Calculated properties

compound, space group, system, functional, remark, result
cleavage of the Si–O bond in the Ti silicate model cluster SiF3-OTi(OH)3 by aqueous HF in the presence of H3O⁺, -, "3 further explicit waters, etchant at 1 mol/L, its parts already together, associative path", ωB97M-V/SMD//B3LYP-D4, "this method missed its lab check; includes the metal's uptake of water; the metal may hold too few waters; forms with a further bridge, which can be much lower, were left out", "ΔG_RC relative to isolated reactants (T = 25 °C) -10.0 kJ mol⁻¹; first transition-state Gibbs energy referenced to infinitely separated reactants (silicon–fluorine bond formation and 2 hydrogen transfers, 25 °C) -3.1 kJ mol⁻¹; Gibbs free energy at 25 °C of adduct intermediate Int1 referenced to the infinitely separated reactants -38.1 kJ mol⁻¹; G(TS2) − ΣG(isolated reactants) for the Si–O bond-forming step at 25 °C -18.2 kJ mol⁻¹; Gibbs energy ΔG of the 2nd intermediate (addition complex) relative to the infinitely separated reactants at 25 °C -39.3 kJ mol⁻¹; ΔG‡ for Si-O cleavage with H transfer via TS3 measured from the separated reactants at 25 °C -7.0 kJ mol⁻¹"
"TiN(111), with a full layer of NH in the places of the next N", -, "reaction N-H* + ZrCl4 → N-ZrCl3* + HCl (first ligand exchange), 0.93 nm² cell", RPBE//r²SCAN+rVV10, r2SCAN+rVV10 missed its lab check on barriers, "activation energy from the adsorbed state 0.47 eV; TS energy vs. separated reactants 0.79 eV; E_b,rev referenced to the adsorbed products 0.74 eV; maximum uphill energy along the full pathway through desorption, from any state to any later one 0.79 eV"
β-Si3N4(0001) surface with 6.0 NH2/nm² and 6.0 NH/nm², -, "reaction N-SiH(NMe2)2* + N → N-Si(NMe2)2* + NH (hydrogen abstraction by a radical; following N-H* + SiH(NMe2)3 → N-SiH(NMe2)2* + HNMe2; the grafted Si is bonded to one NH of the surface), 1.50 nm² cell", HSE06-D3(BJ)//r²SCAN+rVV10, -, "lowest unoccupied orbital energy of the slab on the vacuum scale after the step, once any gaseous product has left -1.60 eV"
"Se-doped β-Ga2O3 (C2/m, 1.11% of O sites substituted, 6.3×10²⁰ cm⁻³)", -, "periodic array of neutral dopants, site beside 3 Ga (1 of them tetrahedral), at the undoped r2SCAN lattice, no spin-orbit coupling", DFT-r2SCAN, not checked against measurements, computed band center of the second-lowest in-gap dopant band relative to E_VBM 0.65 eV; computed lower edge of the second-lowest in-gap impurity band relative to the valence band maximum 0.55 eV; computed upper edge of the second-lowest dopant-induced band in the band gap above the valence-band maximum 0.76 eV; occupancy of the second-lowest band of impurity states in the forbidden gap 100 %; second-lowest in-gap impurity-band weight on Se 35 %; weight on atoms neighboring Se of the second-lowest impurity band in the band gap 8 %
amorphous In-Ga-Zn-O (In:Ga:Zn = 4:2:3), -, "Zn atom (bonded to 4 O; 4.00 Å from the defect) at interstitial H (charge +1; as a hydroxyl; nearest metals In at 2.6 Å, In at 2.7 Å, In at 2.8 Å, In at 2.9 Å and Ga at 3.1 Å)", DFT-r2SCAN, such values missed their lab check; a learned potential made the glass, zinc-67 quadrupolar coupling C_Q 31.9 MHz; EFG asymmetry parameter η 0.75
Ge, -, "F_i-N_Ge pair, at the measured lattice, charge 0, C1 but nearly Cs symmetry, local vibrational mode: the highest of 4, mainly a stretch of Ge-F", DFT-HSE06, the structure may be metastable in r2SCAN, harmonic wavenumber for a supercell of 64 lattice sites with single-k-point sampling 634 cm-1
reaction CuI* + Al* → AlI* + Cu* on Cu(111), -, -, harmonic transition-state theory on rev-vdW-DF2, "this method missed its lab check on barriers; the saddle is only one stage's, and another may be higher; a lower minimum lies just before the saddle; DFT didn't follow the whole path", "log10(k_f/s⁻¹) at 200 °C, per site at unit coverages 13.0; log10(k_f/s⁻¹) at 300 °C, per site at unit coverages 13.0; log10(k_f/s⁻¹) at 400 °C, per site at unit coverages 12.9"
amorphous InGaZnO4 with an amorphous SiO2 overlayer (model #2), -, "Mg on Ga's site with added H (charge 0; 3.3 Å into the amorphous InGaZnO4 from the interface; nearest its centre are O at 1.1 Å, O at 2.0 Å and Ga at 2.0 Å) in a stack", PBEsol on HSE06 geometries, atoms' shifts narrowly missed their lab check; one small model of the interface, "initial-state Zn 2p binding energy shift due to the defect, for a single atom 2.4 Å from the defect centre 0.25 eV; initial-state O 1s binding energy shift due to the defect, for a single atom 3.0 Å from the defect centre -0.11 eV; initial-state O 1s binding energy shift due to the defect, for a single atom 3.1 Å from the defect centre 0.06 eV; initial-state O 1s binding energy shift due to the defect, for a single atom 3.4 Å from the defect centre 0.08 eV; initial-state O 1s binding energy shift due to the defect, for a single atom 3.7 Å from the defect centre 0.12 eV; defect-induced O 1s core-level binding energy shift (initial-state approximation, single atom at 3.8 Å from the defect centre, lower-valued of 2 groups there) -0.52 eV"
cyclo-C(CH2CH)CHCHCHCH adsorbed on Ir(100), -, -, RPBE//rev-vdW-DF2, the same calculation in rev-vdW-DF2 missed its lab check, energy of formation from CH4(g) and H2(g) 6.90 eV
the reaction BF3* → BF2* + F* on Pt(111), -, -, harmonic transition-state theory on RPBE//rev-vdW-DF2, "the reactant is unbound in this method, so this means little", log10 k_fwd (s⁻¹) at 200 °C -6.0; log10 k_fwd (s⁻¹) at 300 °C -3.0; log10 k_fwd (s⁻¹) at 400 °C -0.8
TiTaN2, I4_1/amd, "Ag_i, an ordered alloy", PBEsol on r²SCAN geometries, not checked against measurements; it pushes an atom of N off its site, "dissolution energy of Ag, referenced to bulk Ag 11.43 eV"
elementary step SiCl4* → SiCl3* + Cl* on tetragonal MoSi2(112) (Si termination) with C6H6 pre-adsorbed at 1.8 per nm², -, 1.65 nm² cell, harmonic transition-state theory on optB88-vdW//rev-vdW-DF2, "the same calculation in rev-vdW-DF2 missed its lab check on clean surfaces' barriers; may be too fast, as any rise to the separated fragments isn't counted", "log10 k_fwd (s⁻¹) at 200 °C 5.2; log10 k_fwd (s⁻¹) at 300 °C 6.4; log10 k_fwd (s⁻¹) at 400 °C 7.3; log₁₀ of the reaction probability per gas-surface collision at 300 °C, without blocking by the layer -3.4"
gaseous Mo(PhEt)(CO)3, -, name: tricarbonyl(ethylbenzene)molybdenum, binary-encounter-Bethe (BEB) theory on G0W0 levels//ωB97X-D3(BJ), not checked against measurements, ionization rate constant K_iz for Maxwellian electrons at T_e = 2 eV 2.1e-15 m³/s; ionization rate constant K_iz for Maxwellian electrons at T_e = 3 eV 1.1e-14 m³/s; ionization rate constant K_iz for Maxwellian electrons at T_e = 5 eV 5.6e-14 m³/s; ionization rate constant K_iz for Maxwellian electrons at T_e = 10 eV 2.6e-13 m³/s
otherwise clean GaAs(111)A-2×2, -, "reaction H2(g) + CH3* → H* + CH4(g) (exchange with a surface group; the molecule's H atom bonds to the surface group's C atom, and the rest of the molecule stays on the surface) at a surface Ga atom, a neighbouring As bears H, 1.66 nm² cell", r²SCAN+rVV10, not checked against measurements, "activation energy from the adsorbed state 1.44 eV; TS energy vs. separated reactants 1.38 eV; E_b,rev referenced to the adsorbed products 1.86 eV; maximum uphill energy along the full pathway through desorption, from any state to any later one 1.44 eV"
an O vacancy with added 2 H near the interface of amorphous HfO2 on amorphous SiO2, -, 5.5 Å into the amorphous SiO2 from interface 1, TASK, one site in one model; one charge is only metastable; the same calculation in HSE06 missed its lab check, (+1/0) charge transition level above the VBM of amorphous HfO2 -0.26 eV
a-SiO2 (4.1 OH/nm²), -, "band of the antisymmetric C-H stretch of CH2 bonded to C and Si (mixed with the antisymmetric C-H stretch of CH2 bonded to two C; one mode per cell) at the reacting site after the step O-H* + O-Si(nPr)Cl2* → (O)2Si(nPr)Cl* + HCl (earlier: Si(nPr)Cl3 binds at O-H and loses Cl as HCl), 1.5 nm² cell", rev-vdW-DF2, "one small patch, and a learned potential made the glass; the product may have lower forms", average length of the bonds undergoing the stretching vibration 1.107 Å